First-principles data

Q: What does r2SCAN meta-GGA give for LiLa2In [Fm-3m, No. 225]?
A: The ρ is 5.43 g/cm^3, the signed distance to the hull of all other phases (positive above) is 39 meV/atom, the cohesive energy (E_coh) is 3.32 eV/atom and the DOS(EF) is 0.92 per eV per atom.

Q: What does r²SCAN+U give for SrCu3O4 [P4/mmm, No. 123]?
A: The ρ is 5.34 g/cm^3 and the signed distance to the hull of all other phases (positive above) is 33 meV/atom.